First-principles data

Q: What does r²SCAN+rVV10 give for one adsorbed Mn atom on a (0001)-oriented Ru substrate compressed by 3% along both in-plane directions (remark: this method missed its lab check on metal adatoms)?
A: The adatom adsorption energy, E_ads = E(slab+atom) − E(slab) − E(atom) is -3.531 eV.

Task: estimate the r²SCAN+rVV10 result for an isolated Co adatom on a pseudomorphic Ni monolayer on Cu(111) (remark: this method missed its lab check on metal adatoms; the added element's arrangement is assumed).
Answer: adatom adsorption energy, E_ads = E(slab+atom) − E(slab) − E(atom) -3.727 eV

Task: estimate the RPBE result for one adsorbed O atom on an Rh(100) substrate (remark: not checked against measurements).
Answer: adatom adsorption energy, E_ads = E(slab+atom) − E(slab) − E(atom) -4.576 eV

Q: What does DFT (PBEsol) give for a single Pd adatom on two layers of pseudomorphic Pd on W(110) (remark: the same calculation in r2SCAN+rVV10 missed its lab check on metal adatoms; the added element's arrangement is assumed)?
A: The adatom adsorption energy, E_ads = E(slab+atom) − E(slab) − E(atom) is -3.521 eV.